Computed values

Si2Sn [I4_1/amd, No. 141] (-2.25% biaxial strain in the (001) plane, other dimensions held) was studied in r2SCAN, where its calculated electronic band gap equals 0.27 eV.